Computed values

| Crystal | Symmetry | Case | Theory | Result |
|---|---|---|---|---|
| GdAl2Si2 | P-3m1 | (11-20) surface, 8.3 Å film | r2SCAN+SOC | DOS within ~0.2 eV of EF 0.382 states/eV per atom; maximum atom-resolved spin moment 6.951 μ_B; largest orbital moment magnitude on any atom 0.017 μ_B |
| Ti3Ta | Imm2 | - | SOGGA | DOS within ~0.2 eV of EF 1.270 states/eV per atom; mean carrier speed at the Fermi energy 2.743 10⁵ m/s |
| hexagonal SnRh2Mg4Ge(11-20) surface | P-6m2, No. 187 | 11.0 Å thin film | AM05 | DOS within ~0.2 eV of EF 0.441 states/eV per atom |
| Ru2Si | Pnma | (010) surface, 6.0 Å film | r²SCAN | DOS within ~0.2 eV of EF 0.919 states/eV per atom |
| triclinic Sn2CuLa8(010) surface | P-1, No. 2 | 12.9 Å thin film | HSE06 | DOS within ~0.2 eV of EF 0.639 states/eV per atom |
| Cr2GaN | R3m | (11-20) surface, 5.7 Å film | PBEsol | DOS within ~0.2 eV of EF 0.688 states/eV per atom; degree of spin polarisation around EF 12.73 % |
| BaZrIr | P4/nmm | - | vdW-DF3-opt1 | DOS within ~0.2 eV of EF 0.989 states/eV per atom |
| tetragonal IrV8(100) surface | I4/mmm, No. 139 | 13.3 Å thin film | r²SCAN | DOS within ~0.2 eV of EF 1.091 states/eV per atom |
| LiUN2 | I41/amd | - | mBEEF | DOS within ~0.2 eV of EF 0.677 states/eV per atom; degree of spin polarisation around EF 99.97 %; maximum atom-resolved spin moment 1.087 μ_B |
| MnP-type NiSi | Pnma | (001) surface, 5.5 Å film | r²SCAN | DOS within ~0.2 eV of EF 0.588 states/eV per atom |
| rhombohedral ZnRh2Ba(11-20) surface | R-3m, No. 166 | 8.8 Å thin film | HSEsol | DOS within ~0.2 eV of EF 0.380 states/eV per atom |
| tetragonal CoTi4Zr(110) surface | P4/mmm, No. 123 | 8.4 Å thin film | PBEsol | DOS within ~0.2 eV of EF 1.284 states/eV per atom; maximum atom-resolved spin moment 0.000 μ_B |